Calculated properties

In2Se5 in Cc (-2% uniaxial strain along [100]) was studied in r2SCAN+D3(BJ), where its hole conductivity effective mass (directional harmonic mean) equals 1.148 m0, its elastic strain energy equals 1.848 meV atom⁻¹ and its longitudinal stress in uniaxial tension (+) or compression (−) equals -1.048 GPa.
Within DFT (PBEsol), Pb2MgZn3S6 in Pm (on the lattice of Cd2MgZn3S6) is found to have a hole conductivity effective mass (directional harmonic mean) of 0.513 m0.
Within DFT (LDA), C2N4O4S3 in C2/c (-1% biaxial strain in the (001) plane) is found to have a hole conductivity effective mass (directional harmonic mean) of 5.979 m0.
Within rVV10, C30H12O4 in P-1 (at 4 GPa) is found to have a hole conductivity effective mass (directional harmonic mean) of 1.165 m0.
tungstic oxide in P4/nmm was studied in DFT (r2SCAN) (remark: doubtful), where its hole conductivity effective mass (directional harmonic mean) equals 1.615 m0.
Be4FeSi in F-43m was studied in BEEF-vdW, where its hole conductivity effective mass (directional harmonic mean) equals 1.697 m0, its G_VRH equals 151.6 GPa, its modulus of elasticity (Hill average) equals 353.0 GPa, its c11 equals 412.9 GPa and its c12 equals 56.31 GPa.
Within rVV10, C16H4F6P2Se2 in P-1 is found to have a hole conductivity effective mass (directional harmonic mean) of 2.321 m0.
Within DFT (PBEsol), Y6WO12 in R-3 (remark: doubtful) is found to have a hole conductivity effective mass (directional harmonic mean) of 2.110 m0.